## SiHCl$_3$/Si(111):Cl, with each top-layer Si bonded to a single Cl, coverage 0.87 × 10¹⁴ cm⁻², molecular state
r2SCAN+rVV10 results
q$_{ads}$ (Bader, net): 0.01 e
ΔE$_{vac}$ on adsorption: -0.23 eV

## Si$_2$H$_6$* → SiH$_3$SiH$_2$* + H* on Mo(110) already carrying 3.6 × 10¹⁴ Br adatoms/cm², lateral cell area: 1.12 nm²
harmonic transition-state theory on r2SCAN+rVV10//rev-vdW-DF2 results
remark: the same calculation in rev-vdW-DF2 missed its lab check on clean surfaces' barriers; an adsorbate has partly split; it may split as it lands; may be too fast, as any rise to the separated fragments isn't counted; a reactant or product has no intact minimum; further bonds break past the saddle
log10 of the forward rate constant in s⁻¹ at 200 °C: 13.0
log10 of the forward rate constant in s⁻¹ at 300 °C: 13.1
log10 of the forward rate constant in s⁻¹ at 400 °C: 13.1

## amorphous In-Ga oxide (In:Ga = 2:1), In atom (bonded to 7 O; 3.90 Å from the defect) at an O vacancy (charge 0; the missing O was bonded to 4 In; nearest metals In at 1.8 Å, In at 1.9 Å, In at 2.4 Å, In at 2.5 Å and Ga at 3.5 Å)
LAK on r2SCAN geometries results
remark: such values missed their lab check, which had only other elements; a learned potential made the glass
indium-115 quadrupolar coupling C_Q: -243 MHz

## wet-etch step in which aqueous HF$_2$⁻ breaks the Ga-N bond of the GaN cluster model Ga(OH)$_2$(H$_2$O)-NHGa(OH)$_2$(H$_2$O), with 3 extra explicit water molecules and 1 M etchant, route where the new group first attaches to the metal
PBE0-D3(BJ)/SMD//B3LYP-D4 results
remark: this method missed its lab check; includes the metal's uptake of water; the metal may hold too few waters; forms with a further bridge, which can be much lower, were left out
Gibbs free energy change from the separated reactants to the product complex at 25 °C: -49.8 kJ/mol

## amorphous Ga-Zn oxide (Ga:Zn = 1:1), O atom (neighbours Ga at 1.91 Å (which has 4 O), Ga at 1.94 Å (4 O), Zn at 2.03 Å (4 O), Zn at 2.19 Å (3 O); 3.31 Å from the defect) at an O vacancy holding one H (charge 0; as H on metal; the missing O was bonded to 1 Ga and 3 Zn; nearest metals Zn at 1.7 Å, Zn at 2.0 Å, Ga at 2.2 Å, Zn at 2.7 Å and Zn at 3.0 Å)
HSE06 on r2SCAN geometries results
remark: not checked against measurements; a learned potential made the glass; it may ionize in a larger cell; this form is never the stable one in HSE06
¹⁷O Fermi contact term: -62.0 MHz
smallest-magnitude principal value of the ¹⁷O hyperfine tensor: -54.7 MHz
principal value of A(¹⁷O) with the second-largest magnitude: -54.7 MHz
principal ¹⁷O hyperfine coupling constant of largest magnitude: -76.6 MHz

## *HCOOH → *COOH + *H on C$_2$H$_5$*-precovered Ru(10-15), 5.9 C$_2$H$_5$* nm⁻², lateral cell area: 1.35 nm²
rev-vdW-DF2 results
remark: the layer has a lower arrangement that the search missed; the search may have missed a lower arrangement of the layer
TS C···H distance (bond cleavage): 1.34 Å
ν‡ (magnitude of the imaginary frequency, fixed slab): 336 1/cm
net charge on the adsorbate at the saddle point (Bader partitioning): -0.52 e
ZPE correction to E$_a$,fwd: -0.10 eV

## Ga interstitial near the amorphous Al$_2$O$_3$/amorphous InGaZn$_4$O$_7$ interface, 1.0 Å inward from interface 1 in amorphous InGaZn$_4$O$_7$, bonded to 5 O at q = +3 and to 3 O + 1 Zn at q = +1
TASK results
remark: one site in one model; one charge is only metastable; includes a wider rearrangement of the stack; the defect moves or rebonds away from this site; the same calculation in HSE06 missed its lab check
E$_t$ − E$_v$ (+3/+2), a-InGaZn$_4$O$_7$: 3.10 eV

## surface reaction SiI$_2$OCH$_3$(a) → SiIOCH$_3$(a) + I(a) on the Si termination of HfSi(210) (unit cell axes b < c < a)
r2SCAN+rVV10//rev-vdW-DF2 results
remark: the same calculation in rev-vdW-DF2 missed its lab check
activation energy from the adsorbed reactant: 0.13 eV

## B$_2$Zr [P6/mmm, no. 191], vanadium diffusion via vacancies, replacing zirconium, with a zirconium-site vacancy as its partner
RPBE on r2SCAN geometries results
remark: not checked against measurements; may not be converged with the cell's size
solute–vacancy binding enthalpy at 0 K (positive when the pair is bound): 0.38 eV

## F-terminated Si$_{0.5}$Ge$_{0.5}$(100)-(2×1) surface with one F per dimer atom, etch step (*Ge)GeF3 → *GeF + GeF2(g) (GeF2 leaving; once the site has reacted with 2 F2), A = 1.22 nm² per surface cell
transition-state theory on RPBE//r2SCAN+rVV10 results
remark: r2SCAN+rVV10 missed its lab check on barriers; one random arrangement of the alloy; other bonds change too
log10 k for crossing the barrier at 25 °C (k in s⁻¹): 0.2
log10 k for crossing the barrier at 250 °C (k in s⁻¹): 5.9
log10 k for crossing the barrier at 600 °C (k in s⁻¹): 9.0

## hydroxylated (101) face of α-cristobalite SiO$_2$ with 4.9 OH nm⁻² present as single silanols, band of the Mo-O stretch of O bonded to Mo and Si (mixed with the Si-O stretch of O bonded to Mo and Si; one mode per cell) at the reacting site before the step O-MoCl4* + SiH4 → O-MoHCl3* + SiH3Cl (earlier: MoCl5 binds at O-H and loses Cl as HCl), A$_{cell}$ = 1.6 nm²
r2SCAN+rVV10 results
remark: such values missed their lab check in r2SCAN+rVV10
ν̃_harm: 958 1/cm

## amorphous In-Zn oxide (In:Zn = 2:1), O atom (bonded to 2 In and 2 Zn; 3.70 Å from the defect) at interstitial H (charge -1; as H on metal; nearest metals Zn at 1.6 Å, Zn at 2.2 Å, Zn at 2.7 Å, In at 2.8 Å and Zn at 3.0 Å)
HSE06 on r2SCAN geometries results
remark: such values missed their lab check; a learned potential made the glass; usually not the lowest form at this charge; includes a lasting rearrangement of the glass
¹⁷O quadrupolar coupling constant C_Q: -2.60 MHz

## near-interface oxygen vacancy at SiO$_2$/4H-SiC(1-100), d = 4.4 Å from interface 1 into a-SiO$_2$, local coordination 2 × Si
TASK results
remark: one site in one model; one charge is only metastable; the same calculation in HSE06 missed its lab check
(+1/0) charge transition level above the VBM of 4H-SiC: -0.50 eV

## the reaction CH4* → CH3* + H* on Si-terminated NbSi2(10-12) precovered with 3.9 Cl per nm², 1.53 nm² cell
rev-vdW-DF2 results
TS C···H distance (bond cleavage): 1.65 Å
ν‡ (magnitude of the imaginary frequency, fixed slab): 749 1/cm
net charge on the adsorbate at the saddle point (Bader partitioning): -0.57 e
ZPE correction to E$_a$,fwd: -0.11 eV

## first intermediate in the aqueous cleavage of the Si-O bond of SiF3-OAl(OH)2(H2O) (a cluster model of a silicate of Al) by HF, 3 further explicit waters, etchant at 1 mol/L, associative path; at this point: adduct
ωB97M-V/SMD//B3LYP-D4 results
Wiberg bond order between the central Si and the leaving O: 0.82
IAO atomic charge at the Si centre: 2.02 e
IAO charge on the leaving O: -1.09 e

## gas-phase conversion of Ti(CH$_3$)Cl$_3$ to Ti(SiHCl$_2$)(CH$_3$)Cl$_2$ via silylation by SiH$_2$Cl$_2$ with release of HCl
PW6B95-D3(BJ)//ωB97X-D3(BJ) results
remark: not checked against measurements
activation enthalpy at 298 K relative to the separated reactants on the singlet surface: 178.9 kJ/mol

## amorphous Ga$_2$O$_3$, O atom (bonded to 3 Ga; 3.08 Å from the defect) (the higher in coupling of 2 such) at an O vacancy holding one H (charge +1; as H on metal; the missing O was bonded to 3 Ga; nearest metals Ga at 1.6 Å, Ga at 2.8 Å, Ga at 3.0 Å, Ga at 3.1 Å and Ga at 3.3 Å)
r²SCAN results
remark: such values missed their lab check; a learned potential made the glass
¹⁷O quadrupolar coupling constant C_Q: 6.51 MHz
quadrupolar asymmetry parameter η$_Q$: 0.17

## bare InAs(110), reaction N2H4 → NHNH2* + H* (dissociative adsorption), 1.57 nm² cell
RPBE//r2SCAN+rVV10 results
remark: not checked against measurements
binding energy before reaction (negative if bound): -0.60 eV
energy of reaction, from isolated reactants to product: 1.12 eV
reaction energy relative to the separated reactants, product at the best site found: 0.44 eV

## Co interstitial in a-Al$_2$SiO$_5$, total charge +3, E$_F$ halfway between the band edges, sample mean over cells with the metal at each cell's lowest-energy site
r²SCAN results
remark: not checked against measurements; a learned potential made the glass; charge or spin leaves the guest in some cells
insertion energy relative to bulk Co: 4.37 eV
insertion energy relative to an isolated Co atom: -0.26 eV

## unsupported 6-cation-layer (001) slab cleaved from ferroelectric o-Hf$_{0.5}$Zr$_{0.5}$O$_2$ (Pca21), polar axis ∥ c, Hf–Zr alternating planes, 1×2 cell, 2(OH⁻ on +P face + H⁺ on −P face), 2 Sm on Hf and 1 V_O per 53 Å² cell, dopants at the −P surface, in its outermost cation layer
r2SCAN on r2SCAN+rVV10 geometries results
remark: not checked against measurements; includes a lasting rearrangement of the host; sensitive to the arrangement of H
change in E$_{vac}$(positive polar face) − E$_{vac}$(negative polar face) due to doping: -0.73 eV

## clean SnO$_2$(110) (rutile), band of the Sn-O stretch of O bonded to Mo and two Sn (3 modes per cell) at the reacting site after the step MoO2Cl2 → MoO2Cl* + Cl*, A$_{cell}$ = 1.3 nm²
GGA-PBEsol results
remark: not checked against measurements; the product may have lower forms; less sure, as it couples to atoms that were held; rough, from few k-points
IR intensity per cell summed over both in-plane directions: 1000 km/mol

## AlH2(EtCp) adsorbed on Al/Ru-terminated RuAl(110)
rev-vdW-DF2 results
remark: an adsorbate's ring lies on the surface, and has nearly left its metal
longest Al-H bond length in the adsorbate: 1.91 Å

## wurtzite GaN alloyed with Ca and Ge at 25% and 25% of the cation sites, respectively, relaxed lattice parameters and positions (zero stress), one Ga$_{24}$Ca$_{12}$Ge$_{12}$N$_{48}$ SQS, no configurational averaging
HSE06 on r2SCAN+rVV10 geometries results
remark: this method missed its lab check
calculated E$_{gap}$ (counting any defect levels): 1.90 eV

## a-InGaZnO$_4$ surface at a coverage of 6.9 OH/nm², band of the Ga-O stretch of O bonded to Ga and Si (the higher in wavenumber of 2 such; one mode per cell) at the reacting site after the step O-H* + O-Si(SiCl3)Cl2* → (O)2Si(SiCl3)Cl* + HCl (earlier: Si2Cl6 binds at O-H and loses Cl as HCl; SiCl3 = trichlorosilyl), A$_{cell}$ = 1.2 nm²
r2SCAN+rVV10 results
remark: not checked against measurements; one small patch, and a learned potential made the glass; the product may have lower forms
infrared intensity I$_⊥$ (per cell, field perpendicular to the surface plane): 48 km/mol